compound, symmetry, system, method, result
Pt2PdAl, Fmmm, -, HSE06, D(E) averaged from about 0.2 eV below to about 0.2 eV above EF 0.410 states/eV per atom
AlPt3Ta, Cmcm, -, r2SCAN, D(E) averaged from about 0.2 eV below to about 0.2 eV above EF 0.310 states/eV per atom
Ti2InC, P63/mmc, -1.5% uniaxial strain along [0001], PBEsol, D(E) averaged from about 0.2 eV below to about 0.2 eV above EF 0.305 states/eV per atom; E_strained − E_unstrained 2.629 meV/atom; uniaxial normal stress (compression negative) -3.801 GPa
Cu3Au-type CdPt3, -, -1.6% (001) biaxial strain, PBEsol, D(E) averaged from about 0.2 eV below to about 0.2 eV above EF 0.886 states/eV per atom; avg. Fermi velocity vF 4.445 10⁵ m/s; E_strained − E_unstrained 5.387 meV/atom; ⟨σ∥⟩ (tension positive) -3.667 GPa
Al2As3B2N, Cm, -, PBEsol, D(E) averaged from about 0.2 eV below to about 0.2 eV above EF 0.191 states/eV per atom
ScIr2Ga, Fm-3m, -2% biaxial strain in the (110) plane, r2SCAN, D(E) averaged from about 0.2 eV below to about 0.2 eV above EF 0.096 states/eV per atom; E_strained − E_unstrained 15.71 meV/atom; ⟨σ∥⟩ (tension positive) -8.790 GPa
AlCo3Ti2, P4/mmm, -, MS-PBEl, D(E) averaged from about 0.2 eV below to about 0.2 eV above EF 0.379 states/eV per atom; spin polarization near the Fermi level 76.71 %; largest on-site spin moment 1.256 Bohr magnetons
L12 TaRh3, Pm-3m, -3.6% uniaxial strain along [110], r2SCAN+SOC, D(E) averaged from about 0.2 eV below to about 0.2 eV above EF 0.487 states/eV per atom; avg. Fermi velocity vF 5.581 10⁵ m/s; E_strained − E_unstrained 29.31 meV/atom; uniaxial normal stress (compression negative) -18.87 GPa
Ta3Ga, Pm-3n, -, SG4, D(E) averaged from about 0.2 eV below to about 0.2 eV above EF 1.401 states/eV per atom
MgRhSi, P-62m, on the lattice of MgRhGa, optB88-vdW, D(E) averaged from about 0.2 eV below to about 0.2 eV above EF 0.384 states/eV per atom
SnZnZr6, Pm-3, -, PBEsol, D(E) averaged from about 0.2 eV below to about 0.2 eV above EF 1.110 states/eV per atom; GH 55.97 GPa; polycrystalline Young's modulus (Hill) 143.1 GPa; elastic tensor component C11 204.1 GPa; elastic tensor component C12 59.29 GPa; elastic tensor component C44 47.07 GPa
SnTe, P3m1, -, mBEEF, D(E) averaged from about 0.2 eV below to about 0.2 eV above EF 0.095 states/eV per atom
Ga2Se2Te, Immm, in the Sc2Se2Te lattice, vdW-DF3-opt2, D(E) averaged from about 0.2 eV below to about 0.2 eV above EF 0.774 states/eV per atom
NZr, P-62m, -, LDA, D(E) averaged from about 0.2 eV below to about 0.2 eV above EF 0.663 states/eV per atom
RuW7, C2/m, -, r2SCAN, D(E) averaged from about 0.2 eV below to about 0.2 eV above EF 0.688 states/eV per atom
NbAl, P213, on the lattice of NbSn, HSE06, D(E) averaged from about 0.2 eV below to about 0.2 eV above EF 0.744 states/eV per atom